| formula | symmetry | theory | result |
|---|---|---|---|
| Ag1 Na2 S4 U1 | P2/m | r²SCAN | electron mass (at 3° from a) 6.8 m_e; electron mass (along b) 10 m_e; electron mass (at 3° from the normal to the ab plane) 17 m_e |
| Cl7 O1 Sc3 | P3m1 | r2SCAN+rVV10 | electron mass (in the ab plane) 1.7 m_e |
| ScNb3(PO4)6 | R3 | r²SCAN | electron mass (in the ab plane) 6.9 m_e; electron mass (along c) 7.9 m_e |
| Cl8 Cu1 Ga2 K1 | P3̄ | r2SCAN+rVV10 | electron mass (in the ab plane) 0.49 m_e; electron mass (along c) 0.51 m_e |